{"compound": "zinc silicon nitride", "space_group": "R3m", "method": "GGA-PBEsol", "remark": "doubtful", "static dielectric constant": 10.9}